- amorphous indium gallium oxide with an atomic In:Ga ratio of 1:1, O atom (bonded to 1 In and 2 Ga; 3.66 Å from the defect) at an O vacancy (charge 0; the missing O was bonded to 3 In; nearest metals In at 1.8 Å, In at 2.0 Å, In at 2.0 Å, Ga at 3.2 Å and In at 3.6 Å): LAK on r2SCAN geometries (remark: such values missed their lab check; a learned potential made the glass) quadrupole coupling C_Q of ¹⁷O 4.29 MHz
- amorphous multicomponent oxide with In, Ga and Zn cations in a mole ratio of 2:1:1, O atom (bonded to 2 In, 1 Ga and 1 Zn at 1.99 to 2.29 Å), non-defective cell, melt-quench realization 2: HSE06 on r2SCAN geometries (remark: such values missed their lab check; a learned potential made the glass) quadrupole coupling C_Q of ¹⁷O 2.83 MHz
- reduced-density amorphous InGaZnO4 (ρ = 5.53 g cm⁻³), O atom (bonded to 1 In and 2 Ga; to 2 In and 2 Ga without the defect; 2.28 Å from the defect) at interstitial H (charge -1; as H on metal; nearest metals Ga at 1.6 Å, In at 2.5 Å, In at 2.5 Å, Zn at 2.6 Å and Ga at 2.6 Å): LAK on r2SCAN geometries (remark: such values missed their lab check; a learned potential made the glass; usually not the lowest form at this charge; the sign means little, as η is near 1) quadrupole coupling C_Q of ¹⁷O -2.84 MHz
- amorphous multicomponent oxide with In, Ga and Zn cations in a mole ratio of 1:1:2, O atom (bonded to 2 In, 1 Ga and 1 Zn; 2.99 Å from the defect) at an O vacancy (charge +2; the missing O was bonded to 1 In, 1 Ga and 2 Zn; nearest metals Zn at 2.4 Å, Zn at 2.4 Å, Ga at 2.6 Å, Zn at 3.3 Å and Ga at 3.4 Å): HSE06 on r2SCAN geometries (remark: such values missed their lab check; a learned potential made the glass; includes a lasting rearrangement of the glass) quadrupole coupling C_Q of ¹⁷O -3.90 MHz
- amorphous In-Ga-Zn oxide (In:Ga:Zn = 3:1:2), O atom (bonded to 3 In and 1 Zn; 3.97 Å from the defect) at interstitial H (charge -1; as a hydroxyl; nearest metals Zn at 2.2 Å, In at 2.4 Å, In at 2.6 Å, In at 2.7 Å and Ga at 3.0 Å): LAK on r2SCAN geometries (remark: such values missed their lab check; a learned potential made the glass; metals trap two of the electrons, and in HSE06 such forms are almost never as stable as charge +1; the sign means little, as η is near 1) quadrupole coupling C_Q of ¹⁷O 1.71 MHz
- amorphous indium zinc oxide with an atomic In:Zn ratio of 2:1, O atom (bonded to 3 In; 3.18 Å from the defect) at interstitial H (charge +1; as a hydroxyl; nearest metals Zn at 2.3 Å, In at 2.6 Å, In at 2.6 Å, Zn at 2.6 Å and In at 2.9 Å): LAK on r2SCAN geometries (remark: such values missed their lab check; a learned potential made the glass) quadrupole coupling C_Q of ¹⁷O 4.37 MHz
- amorphous indium zinc oxide with an atomic In:Zn ratio of 1:3, O atom (bonded to 2 In and 2 Zn; 2.93 Å from the defect) at an O vacancy holding one H (charge +1; as H on metal; the missing O was bonded to 3 In and 1 Zn; nearest metals Zn at 2.0 Å, In at 2.1 Å, In at 2.2 Å, In at 2.7 Å and Zn at 2.8 Å): LAK on r2SCAN geometries (remark: such values missed their lab check; a learned potential made the glass; the sign means little, as η is near 1) quadrupole coupling C_Q of ¹⁷O 3.03 MHz
- amorphous In-Ga-Zn oxide (In:Ga:Zn = 2:2:1), O atom (bonded to 1 In and 2 Ga at 1.82 to 2.13 Å), defect-free, quenched sample 8: LAK on r2SCAN geometries (remark: such values missed their lab check; a learned potential made the glass) quadrupole coupling C_Q of ¹⁷O 4.97 MHz
- amorphous indium zinc oxide with an atomic In:Zn ratio of 5:1, O atom (bonded to 3 In and 1 Zn; 3.91 Å from the defect) at interstitial H (charge -1; as H on metal; nearest metals In at 1.8 Å, In at 2.6 Å, In at 2.7 Å, In at 3.0 Å and In at 3.1 Å): HSE06 on r2SCAN geometries (remark: such values missed their lab check; a learned potential made the glass; usually not the lowest form at this charge) quadrupole coupling C_Q of ¹⁷O -2.86 MHz
- amorphous multicomponent oxide with In, Ga and Zn cations in a mole ratio of 1:3:2, O atom (bonded to 2 Ga and 1 Zn; 3.40 Å from the defect) at an O vacancy (charge 0; the missing O was bonded to 3 Ga; nearest metals Ga at 1.4 Å, Ga at 1.7 Å, Ga at 2.1 Å, Ga at 3.5 Å and Ga at 3.5 Å): HSE06 on r2SCAN geometries (remark: such values missed their lab check; a learned potential made the glass) quadrupole coupling C_Q of ¹⁷O 5.70 MHz
- amorphous multicomponent oxide with In, Ga and Zn cations in a mole ratio of 1:2:1, O atom (bonded to 3 Ga; 2.72 Å from the defect) at interstitial H (charge -1; as H on metal; nearest metals Ga at 1.6 Å, Ga at 2.4 Å, Ga at 2.7 Å, Ga at 2.8 Å and Zn at 3.4 Å): r2SCAN (remark: such values missed their lab check; a learned potential made the glass; usually not the lowest form at this charge) quadrupole coupling C_Q of ¹⁷O 5.24 MHz, field-gradient asymmetry η 0.32
- amorphous indium gallium oxide with an atomic In:Ga ratio of 3:1, O atom (bonded to 1 In and 2 Ga; 3.41 Å from the defect) at an O vacancy holding two H (charge 0; as two H on metals; the missing O was bonded to 1 In and 2 Ga; nearest metals Ga at 1.9 Å, Ga at 2.0 Å, In at 2.3 Å, In at 3.2 Å and Ga at 3.2 Å): r2SCAN (remark: such values missed their lab check; a learned potential made the glass) quadrupole coupling C_Q of ¹⁷O 6.12 MHz, field-gradient asymmetry η 0.18
- amorphous multicomponent oxide with In, Ga and Zn cations in a mole ratio of 1:3:6, O atom (neighbours Zn at 1.86 Å (which has 3 O), Ga at 1.89 Å (4 O), Zn at 1.95 Å (3 O), Zn at 2.17 Å (3 O); 2.7 Å from the defect) at an O vacancy (charge 0; the missing O was bonded to 1 Ga and 2 Zn; nearest metals Zn at 1.6 Å, Ga at 1.6 Å, Zn at 2.2 Å, Zn at 2.6 Å and Ga at 3.3 Å): r2SCAN (remark: such values missed their lab check; a learned potential made the glass) quadrupole coupling C_Q of ¹⁷O 2.68 MHz, field-gradient asymmetry η 0.88
- amorphous multicomponent oxide with In, Ga and Zn cations in a mole ratio of 2:1:3, O atom (bonded to 3 Zn; 3.28 Å from the defect) at an O vacancy holding two H (charge 0; as two H on metals; the missing O was bonded to 1 In, 1 Ga and 2 Zn; nearest metals Ga at 1.9 Å, Zn at 2.1 Å, Zn at 2.1 Å, In at 2.4 Å and Zn at 3.3 Å): HSE06 on r2SCAN geometries (remark: such values missed their lab check; a learned potential made the glass) quadrupole coupling C_Q of ¹⁷O -2.05 MHz
- amorphous multicomponent oxide with In, Ga and Zn cations in a mole ratio of 5:1:6, O atom (bonded to 1 In, 1 Ga and 2 Zn at 1.90 to 2.12 Å), non-defective cell, melt-quench realization 2: r2SCAN with semicore states (remark: such values missed their lab check; a learned potential made the glass) quadrupole coupling C_Q of ¹⁷O -1.25 MHz
- amorphous multicomponent oxide with In, Ga and Zn cations in a mole ratio of 1:1:4, O atom (bonded to 2 In and 2 Zn; 2.91 Å from the defect) at an O vacancy (charge 0; the missing O was bonded to 1 In, 1 Ga and 2 Zn; nearest metals Ga at 1.6 Å, Zn at 1.7 Å, In at 2.4 Å, Zn at 2.6 Å and Zn at 3.3 Å): LAK on r2SCAN geometries (remark: such values missed their lab check; a learned potential made the glass) quadrupole coupling C_Q of ¹⁷O 3.28 MHz